[HISS] V2Se5 (Pmmn): calculated band gap = 1.22 eV
[HSE06+D3] rhombohedral Sb2Te3 (R-3m), +2.4% shear strain between [11-20] and [1-100]: calculated band gap = 0.31 eV [lab value: unstrained Sb2Te3 (tetradymite, R-3m): band gap 0.3 eV (298 K)]
[AM05] Ru2CoAgAl6 (Amm2), at 20 GPa: calculated band gap = 0.00 eV
[HSE06] Ge7SiC4 (P3m1): calculated band gap = 0.00 eV